Simulation summary

We ran r2SCAN meta-GGA on W3Ru (Pm-3n) and found that its density is 17.46 g/cm³, its mean distance to the nearest neighbour is 2.568 Å, its lattice constant a is 4.988 Å and its mean distance from the W site to its 14 nearest neighbours is 2.898 Å.
When TiAuIn (F-43m) (+3% biaxial strain in the (001) plane) is calculated with r2SCAN meta-GGA, the density is 9.325 g/cm³, the mean distance to the nearest neighbour is 2.752 Å, the shortest distance from Ti to its first shell of neighbours is 2.752 Å, the longest distance from Ti to its first shell of neighbours is 2.752 Å and the strain normal to the (001) plane is -3.179 %.
When Pb$_{2}$Co$_{2}$Sr (I4/mmm) is calculated with r2SCAN meta-GGA, the density is 9.204 g/cm³, the mean distance to the nearest neighbour is 2.737 Å, the lattice constant a is 4.346 Å, the lattice constant c is 11.85 Å and the mean distance from the Pb site to its 4 nearest neighbours is 2.553 Å.
When ZrTi3N2 (Imma) is calculated with r2SCAN meta-GGA, the density is 5.486 g/cm³, the mean distance to the nearest neighbour is 2.105 Å, the lattice constant a is 6.194 Å, the lattice constant b is 6.999 Å, the lattice constant c is 7.341 Å and the mean distance from the Zr site to its 3 nearest neighbours is 2.202 Å.
When Cd$_{3}$NCl$_{2}$I (Pm) is calculated with r²SCAN+rVV10, the density is 4.970 g/cm³, the mean distance to the nearest neighbour is 2.368 Å, the lattice constant a is 6.723 Å, the lattice constant b is 3.995 Å, the lattice constant c is 6.846 Å and the β of the conventional cell is 93.87 °.
When PtCa$_{2}$B (R3m) is calculated with r2SCAN meta-GGA, the density is 5.050 g/cm³, the mean distance to the nearest neighbour is 2.581 Å, the lattice constant a is 3.765 Å, the lattice constant c is 22.98 Å and the mean distance from the Pt site to its 3 nearest neighbours is 2.174 Å.
We ran HSE06 hybrid DFT on MoSr$_{3}$O$_{6}$ (C2/m) and found that its density is 5.104 g/cm³, its mean distance to the nearest neighbour is 2.086 Å, its lattice constant c is 5.966 Å, its β of the conventional cell is 123.4 ° and its mean distance from the Sr site to its first shell of neighbours is 2.506 Å.
We ran r2SCAN meta-GGA on ordered FrRbAg$_{2}$Te$_{0.5}$Se$_{1.5}$ (Cm) and found that its density is 5.931 g/cm³, its mean distance to the nearest neighbour is 3.008 Å, its lattice constant a is 22.62 Å, its lattice constant b is 4.651 Å, its lattice constant c is 8.047 Å and its β of the conventional cell is 110.8 °.
When PdPt2As2 (R-3m) is calculated with r2SCAN meta-GGA, the density is 12.32 g/cm³, the mean distance to the nearest neighbour is 2.499 Å, the lattice constant a is 3.762 Å, the lattice constant c is 21.33 Å and the mean distance from the As site to its 6 nearest neighbours is 2.569 Å.
We ran r2SCAN meta-GGA on TaScB$_{4}$ (P6/mmm) and found that its density is 7.893 g/cm³, its mean distance to the nearest neighbour is 2.012 Å, its lattice constant a is 3.083 Å, its lattice constant c is 6.878 Å and its mean distance from the Ta site to its 12 nearest neighbours is 2.446 Å.
When Cu$_{5}$V$_{3}$ (Amm2) is calculated with r2SCAN meta-GGA (remark: doubtful), the density is 7.793 g/cm³, the mean distance to the nearest neighbour is 2.533 Å, the lattice constant a is 4.261 Å, the lattice constant b is 5.075 Å, the lattice constant c is 9.274 Å and the mean distance from the Cu site to its 12 nearest neighbours is 2.606 Å.
When ZrW2Si6 (C222) is calculated with r2SCAN meta-GGA, the density is 8.097 g/cm³, the mean distance to the nearest neighbour is 2.551 Å, the lattice constant a is 4.823 Å, the lattice constant b is 8.167 Å, the lattice constant c is 6.532 Å and the mean distance from the W site to its 10 nearest neighbours is 2.682 Å.